With HSE06-D3(BJ)//r2SCAN+rVV10, we obtain for the reaction Si2H6(g) → SiH3* + SiH3* (dissociative adsorption) at two bonded surface atoms (bare Si and bare Si) on Si(110) surface with its remaining dangling bonds terminated by H (surface supercell of 1.25 nm²) (remark: r2SCAN+rVV10 missed its lab check on barriers) a surface reaction barrier from the adsorbed reactant, E_act of 0.39 eV, an apparent barrier referenced to separated reactants of -0.24 eV, a reverse activation energy of 2.52 eV and an overall energy barrier (largest rise from any state to a later one) of 0.39 eV.